Simulation summary

formula, case, method, remark, initial-state Ga 1s binding-energy shift (relative to its element's mean in the defect-free film) [eV], initial-state Ga 1s binding-energy shift (relative to the same atom without the defect) [eV]
amorphous InGaZnO4, "Ga atom (bonded to 4 O; 3.10 Å from the defect) at an O vacancy (charge +2; the missing O was bonded to 1 In, 1 Ga and 1 Zn; nearest metals In at 1.7 Å, Zn at 2.1 Å, Zn at 3.0 Å, Ga at 3.1 Å and Ga at 3.4 Å)", r2SCAN, "not checked against measurements; a learned potential made the glass; includes a lasting rearrangement of the glass; without the cell's charged background, about 0.2 eV higher per unit of positive charge; with the core hole its sign may differ", 0.33, 0.24